PBEsol run on zincblende boron monoarsenide, molybdenum incorporated on the boron sublattice, charge -1 (remark: from a small supercell, whose images affect the defect strongly) finished: distance from Mo to As (the 4 nearest As) = 2.31 Å, stretching force constant between Mo and As (the 4 nearest As) = 17.2 eV/Å²
r2SCAN run on zinc-blende GaAs (F-43m), Mo on Ga's site, charge -1 finished: distance from Mo to As (the 4 nearest As) = 2.43 Å, stretching force constant between Mo and As (the 4 nearest As) = 9.7 eV/Å²